Simulation summary

We ran r²SCAN on CdB2GeO6 (R-3) and found that its static dielectric constant is 9.2.